Simulation summary

NbRh3 in Pm-3m, -1% biaxial strain in the (111) plane
functional: HISS
remark: without LO-TO splitting
maximum zone-center phonon frequency (no LO-TO splitting): 265 cm⁻¹